First-principles data

At the HISS level, the (100) facet of Bi1 In2 Ti5 (space group I4/mmm, no. 139) (film thickness 6.3 Å) shows a work function of 4.1 eV. At the PBEsol level, K_V in α-Sr2VO4 (site fraction 1/5) shows an electronic density of states near the Fermi level (within about 0.4 eV) of 0.205 states/eV per atom, a net magnetic moment of the simulation cell (spin only) of 0.000 Bohr magnetons and a max. atomic spin moment ms of 0.000 Bohr magnetons. At the r2SCAN+D3(BJ) level, Al1 F1 S1 (space group P3m1, no. 156) shows a harmonic mean of the directional hole effective masses of 1.944 m₀. At the r2SCAN level, Au2 La1 Ni2 Y2 (space group P-1, no. 2) shows a mass density of 8.950 g/cm^3, a mean NN distance of 2.644 Å, a unit-cell parameter a of 5.756 Å, a lattice parameter b of 7.738 Å, a unit cell dimension c of 8.025 Å and a mean nearest-neighbour (NN) distance of lanthanum for a coordination number of 8 of 3.047 Å. At the LDA level, the (11-20) facet of Ge1 O6 Sr1 Te1 (space group P312, no. 149) (film thickness 10.2 Å) shows a conduction band minimum below the vacuum level of 5.3 eV. According to HSE06, V_Ni× (site 1 of 3) in Au3 In1 Ni3 Sn5 (space group P3m1, no. 156) (36-atom supercell, referenced to the pure elements) (remark: doubtful: it includes the strain energy of another functional's geometry) has a formation energy of 0.9 eV. At the r2SCAN level, Mn_Al in B2 RuAl (site fraction 1/16) shows a substitution energy E_sub of 0.9 eV. At the BEEF-vdW level, Mo_Bi (site 2 of 2) in rhombohedral BaBiO3 (site fraction 1/6) (remark: doubtful: it includes the strain energy of another functional's geometry) shows a substitution energy E_sub of -4.5 eV. At the LDA level, the (11-20) facet of As3 Cd2 K1 Mg2 (space group R-3m, no. 166) (film thickness 6.6 Å) shows an ionisation energy of 4.6 eV. According to BLYP, Co2 La3 Lu1 Sn5 (space group Cm, no. 8) (remark: doubtful: it includes the strain energy of another functional's geometry) has a ΔHf of -0.4 eV atom⁻¹. According to BEEF-vdW, Mg_In in In2 Mn1 O8 Te1 (space group Cmmm, no. 65) (site fraction 1/4) has a substitution energy E_sub of -1.5 eV. At the r2SCAN+D3(BJ)-ATM level, Si_Ru× (site 3 of 5) in ordered Ru2Ge1.5Si1.5 (space group C2, no. 5) (40-atom supercell, referenced to the pure elements) (remark: doubtful: it includes the strain energy of another functional's geometry) shows a formation energy of 3.6 eV.